DFT results

Mg3SeS2 (P-3m1) by r2SCAN → reflectance at a wavelength of 58.4 nm from time-dependent density functional theory 6.3 %, reflectance at a wavelength of 30.4 nm from time-dependent density functional theory 0.13 %, absorption length at 58.4 nm (TDDFT) 26.8 nm, absorption length at 30.4 nm (TDDFT) 531.7 nm